Calculated properties

Formula	System	Functional	Remark	Result
silicon oxidation by aqueous H2SO5 in the cluster approximation (Si-Si bond of SiH(SiH3)(OH)-SiH3)	3 further explicit waters, etchant at 1 mol/L, its parts already together, multistep oxidation	ωB97M-V/SMD//B3LYP-D4	this method missed its lab check; probably too high, as this functional overestimates saddles with a long O-O bond	Gibbs free energy barrier at 25 °C (largest rise from the reactants or any preceding minimum) 92.0 kJ mol⁻¹; log10 k (Eyring, per bond, k in s⁻¹, 25 °C, 1 M preassociated etchant) -3.3
rupture of the Si–N linkage of Si(NHSiH3)(NH2)2-NH2, a molecular model of silicon nitride, by HF together with H3PO4 in aqueous medium	3 further explicit waters, etchant at 1 mol/L, its parts already together, an alternative to the lowest path found, associative path	ωB97M-V/C-PCM//B3LYP-D4	this method missed its lab check; ωB97M-V's Si-N barriers are far below those from measured etch rates	Gibbs free energy barrier at 25 °C (largest rise from the reactants or any preceding minimum) 69.2 kJ mol⁻¹
the aqueous cleavage of the Si-O bond of Si(NH2)3-OSiH3 (a cluster model of silicon oxynitride) by H2F3⁻	3 further explicit waters, etchant at 1 mol/L, an alternative to the lowest path found, associative path	ωB97M-V/C-PCM//B3LYP-D4	this method missed its lab check	Gibbs free energy barrier at 25 °C (largest rise from the reactants or any preceding minimum) 81.5 kJ mol⁻¹
aqueous-phase scission of the silicon–oxygen bond in Si(OH)3-OSi(OH)3 (a molecular model for SiO2) by HF	1 further explicit water, etchant at 1 mol/L, an alternative to the lowest path found, associative path	PBE0-D3(BJ)/SMD//B3LYP-D4	this method missed its lab check	Gibbs free energy barrier at 25 °C (largest rise from the reactants or any preceding minimum) 74.7 kJ mol⁻¹
the aqueous oxidation of the Si-H bond of Si(OH)3-H by peracetic acid with HF	3 further explicit waters, etchant at 1 mol/L, its parts already together, multistep oxidation	LC-ωPBE-D3(BJ)/SMD//B3LYP-D4	this method missed its lab check	Gibbs free energy barrier at 25 °C (largest rise from the reactants or any preceding minimum) 119.0 kJ mol⁻¹; log10 k (Eyring, per bond, k in s⁻¹, 25 °C, 1 M preassociated etchant) -8.1
Si-N bond breaking by acid hydrolysis (H3O⁺, aqueous) in the SiF3-NHSi(CH3)3 cluster model of SiCN	3 further explicit waters, etchant at 1 mol/L, associative path	r2SCAN-D4/SMD//B3LYP-D4	this method missed its lab check; probably too high, as the hydronium must stay beside the bond; ωB97M-V's Si-N barriers are far below those from measured etch rates	free energy of activation ΔG_act (25 °C, max. rise from reactants or any prior minimum, even off-path) 51.0 kJ mol⁻¹; log10 of the pseudo-first-order Eyring rate constant per bond in s⁻¹ at 25 °C and 1 mol/L etchant 3.9
Si–N scission reaction between F⁻ and a water-solvated silicon nitride cluster (Si(OH)3-NH2)	6 further explicit waters, etchant at 1 mol/L, associative path	PBE0-D3(BJ)/SMD//B3LYP-D4	this method missed its lab check; ωB97M-V's Si-N barriers are far below those from measured etch rates	Gibbs free energy barrier at 25 °C (largest rise from the reactants or any preceding minimum) 37.9 kJ mol⁻¹; log10 of the pseudo-first-order Eyring rate constant per bond in s⁻¹ at 25 °C and 1 mol/L etchant 6.2
aqueous-phase scission of the zirconium–oxygen bond in Zr(OH)3-OZr(OH)3 (a molecular model for ZrO2) by HF	no further explicit waters, etchant at 1 mol/L, a path on which the metal first binds the new group	ωB97M-V/SMD//B3LYP-D4	this method missed its lab check; the metal has fewer neighbors than in many solids, so may react far more easily than its film; the metal may hold too few waters; ωB97M-V's barriers on metals are below measured ones; forms with a further bridge, which can be much lower, were left out	Gibbs free energy barrier at 25 °C (largest rise from the reactants or any preceding minimum) 64.6 kJ mol⁻¹; log10 of the pseudo-first-order Eyring rate constant per bond in s⁻¹ at 25 °C and 1 mol/L etchant 1.5
aqueous-phase scission of the silicon–oxygen bond in Si(OH)2F-OSi(OH)3 (a molecular model for SiO2) by H3PO4	6 further explicit waters, etchant at 1 mol/L, an alternative to the lowest path found, associative path	ωB97M-V/C-PCM//B3LYP-D4	this method missed its lab check	Gibbs free energy barrier at 25 °C (largest rise from the reactants or any preceding minimum) 73.6 kJ mol⁻¹
aqueous reaction in which the HO2⁻ anion oxidizes the silicon–germanium bond of the SiGe model cluster SiH2F-GeH3	3 further explicit waters, etchant at 1 mol/L, an alternative to the lowest path found, multistep oxidation	ωB97M-V/C-PCM//B3LYP-D4	this method missed its lab check; rough, as a constrained structure stands in for a saddle; ωB97M-V's barriers for Ge and SiGe are far above those from measured etch rates	Gibbs free energy barrier at 25 °C (largest rise from the reactants or any preceding minimum) 56.7 kJ mol⁻¹
the aqueous cleavage of the Si-O bond of Si(C6H5)(OH)2-OSiH3 (a cluster model of a low-k film or a silane's monolayer) by OH⁻	3 further explicit waters, etchant at 1 mol/L, associative path	ωB97M-V/C-PCM//B3LYP-D4	this method missed its lab check	Gibbs free energy barrier at 25 °C (largest rise from the reactants or any preceding minimum) 45.3 kJ mol⁻¹; log10 of the pseudo-first-order Eyring rate constant per bond in s⁻¹ at 25 °C and 1 mol/L etchant 4.9
acid-assisted hydrolytic rupture of the Si–Br bond in Si(SiH3)3–Br (a cluster mimicking halogen-etched silicon) by the H3O⁺ ion in aqueous media	6 further explicit waters, etchant at 1 mol/L, associative path	LC-ωPBE-D3(BJ)/SMD//B3LYP-D4	this method missed its lab check; probably too high, as the hydronium must stay beside the bond	Gibbs free energy barrier at 25 °C (largest rise from the reactants or any preceding minimum) 39.6 kJ mol⁻¹; log10 of the pseudo-first-order Eyring rate constant per bond in s⁻¹ at 25 °C and 1 mol/L etchant 5.9
the aqueous oxidation of the Si-Si bond of Si(SiH3)(OH)2-SiH3 (a cluster model of silicon) by HO2⁻	no further explicit waters, etchant at 1 mol/L, an alternative to the lowest path found, multistep oxidation	DLPNO-CCSD(T)/CBS//B3LYP-D4 plus ωB97M-V/SMD solvation	this method missed its lab check; with so few waters the barrier may be far off	Gibbs free energy barrier at 25 °C (largest rise from the reactants or any preceding minimum) 35.6 kJ mol⁻¹
Ta-O bond breaking by acid hydrolysis (H3O⁺, aqueous) in the TaO(OH)2-OTaO(OH)2 cluster model of Ta2O5	4 further explicit waters, etchant at 1 mol/L, hydrolysis	PBE0-D3(BJ)/SMD//B3LYP-D4	this method missed its lab check; the metal has fewer neighbors than in many solids, so may react far more easily than its film; the metal may hold too few waters; ωB97M-V's barriers on metals are below measured ones; forms with a further bridge, which can be much lower, were left out	Gibbs free energy barrier at 25 °C (largest rise from the reactants or any preceding minimum) 58.5 kJ mol⁻¹; log10 of the pseudo-first-order Eyring rate constant per bond in s⁻¹ at 25 °C and 1 mol/L etchant 2.5
Hf(OSiH3)2(OH)-OSiH3 + OH⁻ reaction in water (Hf–O bond breaking, Hf silicate cluster model)	3 further explicit waters, etchant at 1 mol/L, hydrolysis	ωB97M-V/SMD//B3LYP-D4	this method missed its lab check; the metal has fewer neighbors than in many solids, so may react far more easily than its film; the metal may hold too few waters; ωB97M-V's barriers on metals are below measured ones; forms with a further bridge, which can be much lower, were left out	Gibbs free energy barrier at 25 °C (largest rise from the reactants or any preceding minimum) 61.2 kJ mol⁻¹; log10 of the pseudo-first-order Eyring rate constant per bond in s⁻¹ at 25 °C and 1 mol/L etchant 2.1
attack by H2O2, with retention of its O–O bond, that ruptures the Sn–O bond of a Sn(OH)-OSnOH cluster representing SnO in aqueous medium	3 further explicit waters, etchant at 1 mol/L, a path on which the metal first binds the new group	r2SCAN-D4/SMD//B3LYP-D4	this method missed its lab check; the metal has fewer neighbors than in many solids, so may react far more easily than its film; the metal may hold too few waters; ωB97M-V's barriers on metals are below measured ones; forms with a further bridge, which can be much lower, were left out	Gibbs free energy barrier at 25 °C (largest rise from the reactants or any preceding minimum) 32.1 kJ mol⁻¹; log10 of the pseudo-first-order Eyring rate constant per bond in s⁻¹ at 25 °C and 1 mol/L etchant 7.2
the aqueous cleavage of the Ge-Ge bond of Ge(OGeH3)(GeH3)2-GeH3 (a cluster model of germanium under its native oxide) by F⁻	3 further explicit waters, etchant at 1 mol/L, direct path with no adduct	ωB97M-V/SMD//B3LYP-D4	this method missed its lab check; ωB97M-V's barriers for Ge and SiGe are far above those from measured etch rates	Gibbs free energy barrier at 25 °C (largest rise from the reactants or any preceding minimum) 133.7 kJ mol⁻¹; log10 of the pseudo-first-order Eyring rate constant per bond in s⁻¹ at 25 °C and 1 mol/L etchant -10.6; decimal logarithm of the second-order Eyring rate coefficient per bond in dm³ mol⁻¹ s⁻¹ at 25 °C and infinite dilution -10.6
reaction of Si(NHSiH3)F2-NHSiH3 (Si3N4 cluster model) with two HF in water to break the Si–N bond	3 further explicit waters, etchant at 1 mol/L, its parts already together, associative path	ωB97M-V/SMD//B3LYP-D4	this method missed its lab check; ωB97M-V's Si-N barriers are far below those from measured etch rates	Gibbs free energy barrier at 25 °C (largest rise from the reactants or any preceding minimum) 43.0 kJ mol⁻¹; log10 k (Eyring, per bond, k in s⁻¹, 25 °C, 1 M preassociated etchant) 5.3
cleavage of the Si–Si bond in the Si cluster model SiHF2-SiH3 by aqueous NH2O⁻	3 further explicit waters, etchant at 1 mol/L, an alternative to the lowest path found, associative path	PBE0-D3(BJ)/SMD//B3LYP-D4	this method missed its lab check; rough, as a constrained structure stands in for a saddle	Gibbs free energy barrier at 25 °C (largest rise from the reactants or any preceding minimum) 45.8 kJ mol⁻¹
aqueous Si–C bond cleavage in the low-k SiCOH model cluster Si(OSiH3)2(OH)–CH3 by H2O with the assistance of ethylenediamine	3 further explicit waters, etchant at 1 mol/L, associative path	PBE0-D3(BJ)/SMD//B3LYP-D4	this method missed its lab check	Gibbs free energy barrier at 25 °C (largest rise from the reactants or any preceding minimum) 151.4 kJ mol⁻¹; log10 of the pseudo-first-order Eyring rate constant per bond in s⁻¹ at 25 °C and 1 mol/L etchant -13.7
H3PO4-induced Ti–O bond scission in Ti(OH)3-OSi(OH)3 (a cluster representing titanium silicate) in water	3 further explicit waters, etchant at 1 mol/L, an alternative to the lowest path found, a path on which the metal first binds the new group	r2SCAN-D4/SMD//B3LYP-D4	this method missed its lab check; the metal has fewer neighbors than in many solids, so may react far more easily than its film; the metal may hold too few waters; ωB97M-V's barriers on metals are below measured ones; forms with a further bridge, which can be much lower, were left out	Gibbs free energy barrier at 25 °C (largest rise from the reactants or any preceding minimum) 48.0 kJ mol⁻¹
Si–Si bond scission in SiH3-SiH3 (Si cluster model) by aqueous HF2⁻	2 further explicit waters, etchant at 1 mol/L, a second alternative to the lowest path found, associative path	r2SCAN-D4/SMD//B3LYP-D4	this method missed its lab check	Gibbs free energy barrier at 25 °C (largest rise from the reactants or any preceding minimum) 104.2 kJ mol⁻¹
breaking of the Si-N bond by HF2⁻(aq) in SiN_x modeled as the cluster Si(NH2)2(OH)-NHSiH3	2 further explicit waters, etchant at 1 mol/L, associative path	r2SCAN-D4/SMD//B3LYP-D4	this method missed its lab check; probably overstates the barrier, as another protonated group would leave first; ωB97M-V's Si-N barriers are far below those from measured etch rates	Gibbs free energy barrier at 25 °C (largest rise from the reactants or any preceding minimum) 69.1 kJ mol⁻¹; log10 of the pseudo-first-order Eyring rate constant per bond in s⁻¹ at 25 °C and 1 mol/L etchant 0.7
Si–N bond cleavage in SiF3-NHBH2 (a cluster model of SiBN) by OH⁻ in aqueous solution	3 further explicit waters, etchant at 1 mol/L, associative path	r2SCAN-D4/SMD//B3LYP-D4	this method missed its lab check; ωB97M-V's Si-N barriers are far below those from measured etch rates	Gibbs free energy barrier at 25 °C (largest rise from the reactants or any preceding minimum) 83.5 kJ mol⁻¹; log10 of the pseudo-first-order Eyring rate constant per bond in s⁻¹ at 25 °C and 1 mol/L etchant -1.8
the aqueous cleavage of the Ga-N bond of GaF2(H2O)-NHGa(OH)2(H2O) (a cluster model of GaN) by HF with H3O⁺	3 further explicit waters, etchant at 1 mol/L, its parts already together, a path on which the metal first binds the new group	PBE0-D3(BJ)/SMD//B3LYP-D4	this method missed its lab check; the metal has fewer neighbors than in many solids, so may react far more easily than its film; the metal may hold too few waters; ωB97M-V's barriers on metals are below measured ones; forms with a further bridge, which can be much lower, were left out	Gibbs free energy barrier at 25 °C (largest rise from the reactants or any preceding minimum) 66.8 kJ mol⁻¹; log10 k (Eyring, per bond, k in s⁻¹, 25 °C, 1 M preassociated etchant) 1.1
the aqueous cleavage of the Zn-O bond of Zn(OH)(H2O)2-OIn(OH)2(H2O) (a cluster model of an oxide of In, Ga, Zn or Sn, such as IGZO or ITO) by acid hydrolysis with H3O⁺	3 further explicit waters, etchant at 1 mol/L, hydrolysis	LC-ωPBE-D3(BJ)/SMD//B3LYP-D4	this method missed its lab check; the metal has fewer neighbors than in many solids, so may react far more easily than its film; the metal may hold too few waters; ωB97M-V's barriers on metals are below measured ones; forms with a further bridge, which can be much lower, were left out	Gibbs free energy barrier at 25 °C (largest rise from the reactants or any preceding minimum) 26.9 kJ mol⁻¹; log10 of the pseudo-first-order Eyring rate constant per bond in s⁻¹ at 25 °C and 1 mol/L etchant 8.1
cleavage by aqueous H3PO4 of the Ti–N bond in a TiF3-NH2 cluster modeling the oxidized surface of titanium nitride	3 further explicit waters, etchant at 1 mol/L, a path on which the metal first binds the new group	r2SCAN-D4/SMD//B3LYP-D4	this method missed its lab check; the metal has fewer neighbors than in many solids, so may react far more easily than its film; the metal may hold too few waters; ωB97M-V's barriers on metals are below measured ones	Gibbs free energy barrier at 25 °C (largest rise from the reactants or any preceding minimum) 41.0 kJ mol⁻¹; log10 of the pseudo-first-order Eyring rate constant per bond in s⁻¹ at 25 °C and 1 mol/L etchant 5.6
breaking of the Si-N bond by H2F3⁻(aq) in SiN_x modeled as the cluster Si(NH2)(OH)2-NH2	3 further explicit waters, etchant at 1 mol/L, an alternative to the lowest path found, associative path	ωB97M-V/C-PCM//B3LYP-D4	this method missed its lab check; ωB97M-V's Si-N barriers are far below those from measured etch rates	Gibbs free energy barrier at 25 °C (largest rise from the reactants or any preceding minimum) 33.6 kJ mol⁻¹
aqueous-phase oxidation of In(OH)2(H2O)-AsH2 (a model cluster for InAs) with H2O2 at the In-As bond	6 further explicit waters, etchant at 1 mol/L, multistep oxidation	PBE0-D3(BJ)/SMD//B3LYP-D4	this method missed its lab check; the metal has fewer neighbors than in many solids, so may react far more easily than its film; the metal may hold too few waters; ωB97M-V's barriers on metals are below measured ones	Gibbs free energy barrier at 25 °C (largest rise from the reactants or any preceding minimum) 115.0 kJ mol⁻¹; log10 of the pseudo-first-order Eyring rate constant per bond in s⁻¹ at 25 °C and 1 mol/L etchant -7.3
the aqueous cleavage of the Si-H bond of Si(GeH3)F2-H (a cluster model of SiGe) by HF2⁻	3 further explicit waters, etchant at 1 mol/L, associative path	r2SCAN-D4/SMD//B3LYP-D4	this method missed its lab check	Gibbs free energy barrier at 25 °C (largest rise from the reactants or any preceding minimum) 22.9 kJ mol⁻¹; log10 of the pseudo-first-order Eyring rate constant per bond in s⁻¹ at 25 °C and 1 mol/L etchant 8.8
silicon oxidation by aqueous H2O2 in the cluster approximation (Si-Si bond of SiH2(SiH3)-SiH3)	1 further explicit water, etchant at 1 mol/L, an alternative to the lowest path found, one-step oxidation	ωB97M-V/SMD//B3LYP-D4	this method missed its lab check	Gibbs free energy barrier at 25 °C (largest rise from the reactants or any preceding minimum) 142.4 kJ mol⁻¹
acid hydrolysis of the Ge–O bond in Ge(OH)3-OSiH3 (a cluster model of SiGe oxide) with aqueous H3O⁺	4 further explicit waters, etchant at 1 mol/L, associative path	ωB97M-V/C-PCM//B3LYP-D4	this method missed its lab check; probably too high, as the hydronium must stay beside the bond	Gibbs free energy barrier at 25 °C (largest rise from the reactants or any preceding minimum) 57.6 kJ mol⁻¹; log10 of the pseudo-first-order Eyring rate constant per bond in s⁻¹ at 25 °C and 1 mol/L etchant 2.7